{"compound": "W", "space_group": "Im-3m", "system": "-2.25% uniaxial strain along [111]", "method": "LDA", "average v_F [10⁵ m/s]": 8.084}
{"compound": "RuIrCuZn", "space_group": "F-43m", "method": "v2-sregTM", "average v_F [10⁵ m/s]": 2.232}
{"compound": "B11 TiAg", "space_group": "P4/nmm", "system": "+1.6% uniaxial strain along [110], other dimensions held", "method": "HSE06", "remark": "doubtful", "average v_F [10⁵ m/s]": 5.353}
{"compound": "AgPdNiGa", "space_group": "Pmmm", "method": "LDA", "remark": "doubtful", "average v_F [10⁵ m/s]": 3.681}